Simulation summary

P_Co substitutional defect at the coincidence-site interface of B20-type CoSi(001) and Ti-terminated TiN(111), substituting on the most open Co site, one solute atom per 1.15 nm², matched at 6:15 surface cells, rotated by 0°, TiN strained by 1.5% and -2.4% by r2SCAN (remark: not checked against measurements; an idealized interface, with no sites tried inside the TiN; the host has moments that may be an artifact; the interface was relaxed in a higher electronic state) → segregation energy relative to a substitutional site in bulk CoSi (negative = favorable segregation) -3.33 eV
amorphous InGaZnO4 of low density (4.75 g/cm³), O atom (bonded to 2 In and 1 Zn at 1.94 to 2.11 Å), defect-free, quenched sample 3 by LAK on r2SCAN geometries (remark: such values missed their lab check; a learned potential made the glass; the sign means little, as η is near 1) → ¹⁷O C_Q -4.80 MHz
free-standing (001) slab of polar orthorhombic (Pca21) Hf₀.₅Zr₀.₅O₂ with 6 cation layers, polar axis c, Hf and Zr in alternate planes, with 1 × (F⁻ added on the positive face and O replaced by F on the negative face) per 26 Å² cell by r2SCAN on r2SCAN+rVV10 geometries (remark: not checked against measurements; rough, as the bare film leaves this phase) → ΔE per added surface charge pair vs. the bare slab (HF consumed, H₂O released, ΔE < 0 is favorable) -1.773 eV
the gas-phase reaction PH2(vinyl) → PH + C2H4 by transition-state theory on ωB97M(2)//PBE0-D3(BJ) (remark: not checked against measurements; the products need a change of spin) → log10 of the HPL rate constant k∞ in s⁻¹ at 200 °C -11.9, log10 of the HPL rate constant k∞ in s⁻¹ at 300 °C -7.4, log10 of the HPL rate constant k∞ in s⁻¹ at 400 °C -4.3
isolated system of one neutral silicon atom and one neutral gallium atom, lowest electronic state found, classical scattering by the repulsive part of the potential, by centre-of-mass energy by scalar-relativistic PBE0 (remark: not checked against measurements) → momentum-transfer cross section at 100 eV 3.07 Å², momentum-transfer cross section at 300 eV 1.80 Å², momentum-transfer cross section at 1000 eV 0.920 Å², momentum-transfer cross section at 3000 eV 0.426 Å²
amorphous SiO₂ surface with OH at an areal density of 4.1 nm⁻², Cl atom (in AlCl; bonded to Al) of the adsorbed product of the step O-H* + O-AlMeCl* → (O)2AlCl* + CH4 (earlier: AlMe2Cl monomer binds at O-H and loses Me as CH4), coverage 0.69 per nm² by r2SCAN ΔSCF on r2SCAN+rVV10 geometries (remark: not checked against measurements; one small patch, and a learned potential made the glass; the surface is metastable, as it has a lower form; the product may have lower forms) → core-level Cl 2p3/2 binding-energy shift (relative to Cl bonded to Al in gaseous AlMe2Cl) -0.43 eV, initial-state part of the Cl 2p3/2 shift (relative to Cl bonded to Al in gaseous AlMe2Cl) 0.11 eV, final-state (screening) part of the Cl 2p3/2 shift (relative to Cl bonded to Al in gaseous AlMe2Cl) -0.54 eV
(213̄3) twin boundary in hexagonal close-packed osmium by LAK + Landauer transport (remark: the same calculation in r2SCAN missed its lab check) → area-specific resistance 0.966 fΩ m², average reflection probability R 56.3 %, conductance per area from the Landauer formula 0.5831 ×10¹⁵ S/m²
NiAl(110) (clean surface), surface Al atom (bonded to 6 Ni and 3 Al, and to O of the adsorbate; 0.2 Å above the adsorbate-free surface's top heavy atom; one of 2 alike) beside intact adsorbed CO2, coverage 1.08 per nm² by r2SCAN ΔSCF on r2SCAN+rVV10 geometries (remark: its lab check passed, but had no case like this; its calibration, in a metal, may not carry over; at best metastable, as a reacted form is lower) → EB(Al 2p3/2) (EF = 0, calibrated to one experimental line) 73.01 eV
As dangling bond bonded to three Ga in the HfO₂/GaAs(110) interfacial region, 1.2 Å into the GaAs from interface 2, the lower (110) face of GaAs against HfO2, total charge +1, reaction: among the atoms of As-H + H on an anion, a step that breaks As-H and O-H and forms As-H and As-H by r2SCAN + transition-state theory with a kT/h prefactor (remark: one path at one site in one model; a more direct path may be much lower; not checked against measurements) → log10 of the ZPE-corrected forward rate constant in s⁻¹ at 125 °C -3.3, log10 of the ZPE-corrected forward rate constant in s⁻¹ at 400 °C 3.6
tetragonal (P42/nmc) HfO₂ co-doped with La on 6.25% and Al on 6.25% of the cation sites, with compensating vacancies on 3.12% of the O sites, stress-free, one quasi-random Hf28La2Al2O62 cell by PBEsol (remark: the same calculation in r2SCAN+rVV10 missed its lab check; the polar phase is strongly distorted; the tetragonal cell is distorted, and is tetragonal only on average) → relative energy with respect to the ferroelectric Pca2_1 phase -36.5 meV per formula unit
GaAs in F4̄3m, As-site Si at the (111) ISF, charge -1, relative to its site in the bulk on the polar fault's lower-energy side by r2SCAN (VASP) (remark: not checked against measurements; uncertain by about 0.005 eV from the potential step across the fault) → site energy at 0.4 Å from the fault center toward the anion face (hexagonal stacking) 0.024 eV, site energy at 2.9 Å from the fault center toward the cation face (hexagonal stacking) 0.017 eV, segregation energy E_seg (negative if favorable) in locally cubic stacking, 3.7 Å from the fault center on the anion-face side 0.007 eV, segregation energy E_seg (negative if favorable) in locally cubic stacking, 10.2 Å from the fault center on the anion-face side -0.001 eV
adsorption layer of CH₃ on the molybdenum/nitrogen-terminated (001) facet of beta-phase Mo₂N, 1.08 nm² cell by rev-vdW-DF2 (remark: not checked against measurements) → average binding energy per adsorbate at 0.9 per nm², with negative meaning bound -2.27 eV, average binding energy per adsorbate at 2.8 per nm², with negative meaning bound -2.32 eV, average binding energy per adsorbate at 4.6 per nm², with negative meaning bound -2.30 eV, average binding energy per adsorbate at 5.6 per nm², with negative meaning bound -2.30 eV, average binding energy per adsorbate at 7.4 per nm², with negative meaning bound -2.28 eV, average binding energy per adsorbate at 8.3 per nm², with negative meaning bound -2.22 eV
the Al adatom on Al/Pt-terminated fluorite PtAl2(110), ideal cut by PBEsol (remark: not checked against measurements; this ideal face wouldn't be stable in equilibrium) → effective formation energy with chemical potentials set by the stoichiometric bulk crystal at 300 °C -0.55 eV
SiH₃ on N(CH₃)₂-covered C54 TiSi₂(111) (Si-terminated, initially 3.7 N(CH₃)₂/nm²), 1.36 nm² cell by RPBE//rev-vdW-DF2 (remark: the same calculation in rev-vdW-DF2 missed its lab check on clean surfaces) → formation energy ΔEf with respect to gaseous SiH₄ and H₂ 0.64 eV, E_ads − E_ads(clean surface), positive if weaker 0.62 eV
fluorinated bixbyite In₂O₃(111), F areal density 3.4 × 10¹⁴ cm⁻², reaction In* + 3 F* + 2 SiI4(g) → In vacancy + InFI2(g) + 2 SiFI3(g) at a top In atom (originally bonded to 3 O and 3 F), 1.78 nm² cell by ωB97M-V//r2SCAN+rVV10 (remark: r2SCAN+rVV10 missed its lab check on which materials etch) → overall reaction energy per atom removed 3.51 eV
monoclinic ZrO₂ in P2₁/c, Co at the Zr position (CoZr), net spin 4 μB at charge -1 and 3 μB at charge -2 by HSE06 (remark: the host also self-traps holes; such barriers missed their lab check, and real ones can be far lower) → Marcus barrier for hole capture in charge state -2 0.30 eV
gas-phase reaction AlH2Br → AlH2 + Br by a collision-limit estimate on CCSD(T)//PBE0-D3(BJ) with Lindemann falloff (remark: not checked against measurements) → decadic logarithm of the maximum rate coefficient in s⁻¹ at 300 °C in 100 Pa of N₂ -26.7
InP in P6₃mc, I2 stacking fault on (0001), repeated every 48 Å by TASK on r2SCAN geometries (remark: not checked against measurements; a shift away from the gap comes only from the repetition) → calculated decrease in band gap 0.019 eV, ΔE_VBM (E_VBM minus that of the perfect crystal) -0.003 eV, conduction band offset relative to the perfect crystal (positive upward) -0.022 eV
amorphous Si3N4 with 4.3 NH2 and 4.3 NH per nm², reaction [C2H3O2]* + Ru(dmpd)2 → dmpd* + [C2H3O2]Ru(dmpd) (Ru(dmpd)2 = bis(2,4-dimethylpentadienyl)ruthenium) at a full inhibitor layer of acetic acid (bound by AcOH + NH2* → C2H3O2* + NH3; 4.3 per nm²), 1.16 nm² cell, gas at 10 Pa by transition-state theory on rev-vdW-DF2//r2SCAN+rVV10 (remark: not checked against measurements; from a constrained structure, not a true saddle; its edge-sharing tetrahedra may be unusually reactive; one patch of a glass that a learned potential made; the slab has a lower form; with estimated vibrations) → log10 of the surface reaction rate constant relative to the adsorbed state, k in s⁻¹, T = 250 °C -40.5
an isolated pair of neutral Si and Pb atoms, lowest electronic state found, the interaction energy over the bare nuclei's repulsion by scalar-relativistic r2SCAN (remark: not checked against measurements; lacks spin-orbit coupling, which matters here) → V(r)/[Z₁Z₂e²/(4πε₀r)] at a separation of 1 Å 0.00836, V(r)/[Z₁Z₂e²/(4πε₀r)] at a separation of 1.1 Å 0.00589, V(r)/[Z₁Z₂e²/(4πε₀r)] at a separation of 1.2 Å 0.00418, V(r)/[Z₁Z₂e²/(4πε₀r)] at a separation of 1.3 Å 0.00296, V(r)/[Z₁Z₂e²/(4πε₀r)] at a separation of 1.4 Å 0.00207, V(r)/[Z₁Z₂e²/(4πε₀r)] at a separation of 1.5 Å 0.00142
non-crystalline In-Ga oxide of metal composition In:Ga = 1:2, In atom (bonded to 5 O and 1 H; to 5 O without the defect; 2.12 Å from the defect) at an O vacancy holding one H (charge +1; as H on metal; the missing O was bonded to 4 In; nearest metals In at 2.1 Å, In at 2.2 Å, In at 2.3 Å, Ga at 3.3 Å and In at 3.6 Å) by HSE06 on r2SCAN geometries (remark: such values missed their lab check, which had only other elements; a learned potential made the glass) → quadrupole coupling constant C_Q of ¹¹⁵In 166 MHz
amorphous phase of In-Ga-Zn-O with 1:3:6 cation stoichiometry, O atom (bonded to 4 Zn at 1.93 to 2.15 Å), defect-free, quenched sample 4 by LAK on r2SCAN geometries (remark: such values missed their lab check; a learned potential made the glass; the sign means little, as η is near 1) → ¹⁷O C_Q -1.90 MHz
gas-phase dissociation MoCl2(NMe2)⁻ → MoCl(NMe2) + Cl⁻ by ωB97M-V//ωB97X-D3(BJ) (remark: not checked against measurements) → fragmentation energy at 0 K 2.15 eV
BaZnSn in P63/mmc, r2SCAN structure by PBEsol + Boltzmann transport with a constant mean free path (remark: not checked against measurements) → orbital contribution to the transverse MR ratio (3-axis avg., B·λ = 100 T·nm) 1.7 %, orbital contribution to the transverse MR ratio (3-axis avg., B·λ = 1000 T·nm) 67 %, longitudinal orbital magnetoresistance Δρ/ρ at Bℓ = 100 T nm, averaged over three axes 0.13 %, longitudinal orbital magnetoresistance Δρ/ρ at Bℓ = 1000 T nm, averaged over three axes 2.7 %
bare NiSi(010), in the setting Pnma, whose b is the shortest axis, C atom (in C4F6, which has no bond to the surface; bonded to F and 2 C; one of 2 alike) of reacted octafluorocyclobutane (split into C4F6 (with no bond to the surface) and 2 × F (on Si)), coverage 0.89 per nm² by RPBE ΔSCF on r2SCAN+rVV10 geometries (remark: not checked against measurements; the thin slab distorts; the surface is metastable, as it has a lower form; other products may be lower; a charge-transfer final state, so the main line may lie higher) → core-level C 1s binding-energy shift (relative to C bonded to 2 F and 2 C in gaseous C4F8, after adding the adsorbate-free surface's work function) -4.88 eV
amorphous In-Ga oxide (In:Ga = 1:5), Ga atom (bonded to 5 O; 2.27 Å from the defect) at interstitial H (charge -1; as a hydroxyl; nearest metals Ga at 2.3 Å, Ga at 2.4 Å, In at 2.6 Å, Ga at 2.8 Å and Ga at 3.0 Å) by r2SCAN (remark: such values missed their lab check; a learned potential made the glass; metals trap two of the electrons, and in HSE06 such forms are almost never as stable as charge +1) → ⁷¹Ga quadrupole coupling C_Q (eQV_zz/h) -30.3 MHz, quadrupolar asymmetry 0.75
H:Si(001)-2×1 with one C atom paired with the first atom in its dimer, reaction H* + H* → H2(g) (recombinative desorption) at neighbouring atoms of two dimers in one row (Si-H and Si-H), 2.36 nm² cell by HSE06-D3(BJ)//r2SCAN+rVV10 (remark: not checked against measurements) → ΔE_rxn (separated products) 2.43 eV, ΔE_rxn (adsorbed products, before desorption) 2.35 eV, E_des of the gaseous product 0.07 eV
gaseous ZrF4(NMe3)⁻, doublet, anion of: tetrafluoro(trimethylamine)zirconium by ωB97X-D3(BJ) (remark: the ion is at best metastable) → shortest centre–ligand Zr–F bond distance 1.995 Å, maximum centre-to-ligand Zr–F distance 2.046 Å, Zr-N internuclear distance 2.574 Å, smallest F–Zr–F bond angle 94 °, max. bond angle F-Zr-F 152 °, smallest ∠(F–Zr–N) 73 °
gas-phase bond cleavage in TaO₂Cl⁻ yielding TaO₂ + Cl⁻ by ωB97M-V//ωB97X-D3(BJ) (remark: not checked against measurements) → fragmentation energy at 0 K 3.84 eV
non-crystalline In-Ga oxide of metal composition In:Ga = 2:1, O atom (bonded to 1 In and 2 Ga; 2.83 Å from the defect) at interstitial H (charge +1; as a hydroxyl; nearest metals In at 2.6 Å, In at 2.6 Å, In at 2.9 Å, In at 3.2 Å and Ga at 3.4 Å) by r2SCAN (remark: such values missed their lab check; a learned potential made the glass) → ¹⁷O C_Q 5.78 MHz, quadrupolar asymmetry 0.31
baddeleyite-type HfO₂, Sc at the Hf position (ScHf), charge -1, no free-carrier scattering, 1e20 defects/cm³, averaged over directions by HSE06 (partly with r2SCAN force constants) + T-matrix and Boltzmann transport (remark: the same calculation in r2SCAN missed its lab check on dopants that give free carriers; the host's anharmonic force constants fit less well than usual) → phonon thermal conductivity at room temperature with the defect's mass mismatch but unchanged force constants 12.3 W m-1 K-1
diamond cubic Si, O–Te complex (Oᵢ–Te_Si), charge 0, Cs symmetry by r2SCAN → ⟨d(O–Si)⟩ (defect O, 2 neighbors, 64-site cell, 1 k-point) 1.618 Å, net spin magnetic moment 0 μ_B